Computed values

[r2SCAN+rVV10] cubic InAs (110) deposited on cubic PbF2 (110): work of separation per unit area = 0.696 J/m^2, closest atomic contact across the interface = 2.13 Å, potential step due to the interface dipole = 1.18 eV